When AgSiP (R3m) is calculated with SOGGA, the formation energy from the elements is -0.01 eV per atom.

We ran vdW-DF3-opt2 on AgCd2GaS4 (I-42m) and found that its formation energy from the elements is -0.65 eV per atom.

When InBi3Ta4O16 (P1) is calculated with hybrid DFT (HSE06), the formation energy from the elements is -2.28 eV per atom.

We ran DFT (r2SCAN) on CaScNi2As2 (P-3m1) and found that its formation energy from the elements is -0.99 eV per atom.

When SrPbTi2SnO8 (Cm) is calculated with hybrid DFT (HSE06), the formation energy from the elements is -2.52 eV per atom.

We ran vdW-DF3-opt2 on MgRu2B2 (P4/mbm) and found that its formation energy from the elements is -0.23 eV per atom.

When HfZrCo2Zn (Imm2) is calculated with DFT (PBEsol), the formation energy from the elements is -0.38 eV per atom.

We ran DFT (PBEsol) on Mg2BiAsP2 (P1) and found that its formation energy from the elements is -0.25 eV per atom.